DFT-r2SCAN predicts that a Si dangling bond (backed by two Si and one Ge, a model of the Pb1 centre) near the interface of SiO2 on Si0.75Ge0.25(001) strained to Si (1.0 Å into the Si0.75Ge0.25 from interface 1, total charge -1, reaction: Si-H + H in a bond of the channel → bare Si + H2) (remark: one path at one site in one model; the bonds that change differ from those named; the same calculation in HSE06 missed its lab check) has an energy of the transition state relative to the neutral dangling bond alone, H2 in the gas and an electron at the conduction edge of Si0.75Ge0.25 of 1.12 eV.